DFT results

When the reaction Mo(CO)6 → Mo(CO)5* + CO at a full inhibitor layer of butylphosphonic acid (bound by BuPO3H2 + OH* → PC4H10O3* + H2O; 3.4 per nm²), less one molecule per cell, on amorphous SiO₂ with 4.1×10¹⁴ OH/cm² (1.45 nm² supercell, gas pressure 10 Pa) is calculated with transition-state theory on rev-vdW-DF2//r2SCAN+rVV10 (remark: not checked against measurements; from a constrained structure, not a true saddle; one patch of a glass that a learned potential made; the slab has a lower form; with estimated vibrations), the lg(k/s⁻¹) for the reaction starting from the adsorbed state, 250 °C is -12.0.